First-principles data

| Formula | Space group | Case | Method | Result |
|---|---|---|---|---|
| CaPdAl6 | P4/mmm, No. 123 | In(Pd), 1 in 4 | r2SCAN | lattice parameter a 4.268 Å; cell parameter along the c axis 8.696 Å; average nearest-neighbor distance at the 8-coordinate dopant site 2.770 Å; change in average atomic volume 2.632 % |
| InSn3Te4 | P4/mmm, No. 123 | Ga(Sn) (site 1 of 2), 1 in 12 | r2SCAN | lattice parameter a 4.450 Å; cell parameter along the c axis 12.68 Å; average nearest-neighbor distance at the 6-coordinate dopant site 3.129 Å; change in average atomic volume -1.429 % |
| BaLaNiRuO6 | I-4, No. 82 | Cr(Ru), 1 in 4 | r2SCAN | lattice parameter a 5.570 Å; cell parameter along the c axis 7.959 Å; average nearest-neighbor distance at the 6-coordinate dopant site 1.892 Å; change in average atomic volume -1.176 % |
| VPdTe4 | Cm, No. 8 | - | rVV10 | lattice parameter a 13.75 Å; b lattice parameter 3.920 Å; cell parameter along the c axis 6.528 Å; volumetric mass density 6.941 g/cm^3; average nearest-neighbor distance ⟨dNN⟩ 2.701 Å; β angle of the conventional unit cell 114.7 ° |
| YScInN3 | P4/nmm, No. 129 | - | r2SCAN | lattice parameter a 3.336 Å; cell parameter along the c axis 13.99 Å |
| BiTe2 | C2/m | - | r²SCAN+D3(BJ) | lattice parameter a 18.34 Å; b lattice parameter 4.425 Å; cell parameter along the c axis 13.22 Å; volumetric mass density 7.314 g/cm^3; average nearest-neighbor distance ⟨dNN⟩ 2.866 Å; β angle of the conventional unit cell 128.2 ° |
| Mn2Fe3Pt3Ni8 | Pm, No. 6 | Ag(Mn) (next to 1 Fe, 1 Mn, 8 Ni and 2 Pt), 1 in 4 | PBEsol | lattice parameter a 4.427 Å; b lattice parameter 5.155 Å; cell parameter along the c axis 8.553 Å; average nearest-neighbor distance at the 12-coordinate dopant site 2.613 Å; change in average atomic volume 1.120 % |
| Pd4Au | Immm, No. 71 | - | r2SCAN | lattice parameter a 2.802 Å; b lattice parameter 3.926 Å; cell parameter along the c axis 14.03 Å |
| SrV2O5 | Pmmn | Cr substituting for V, 1 in 8 | r2SCAN | lattice parameter a 3.737 Å; b lattice parameter 11.10 Å; cell parameter along the c axis 5.099 Å; mean dopant–nearest-neighbour distance 1.682 Å; change in average atomic volume -0.514 % |
| AgBC4N4 | P-43m, No. 215 | W(Ag), 1 in 4 | r2SCAN | lattice parameter a 5.660 Å; average nearest-neighbor distance at the 4-coordinate dopant site 1.948 Å; change in average atomic volume -4.296 % |
| Cd3SeTe2 | Cc, No. 9 | Br(Se), 1 in 6 | r2SCAN | lattice parameter a 7.909 Å; b lattice parameter 13.69 Å; cell parameter along the c axis 7.917 Å; average nearest-neighbor distance at the 4-coordinate dopant site 2.937 Å; change in average atomic volume 2.097 % |
| KMg2Cd2As3 | R-3m, No. 166 | - | r2SCAN | lattice parameter a 4.447 Å; cell parameter along the c axis 35.95 Å |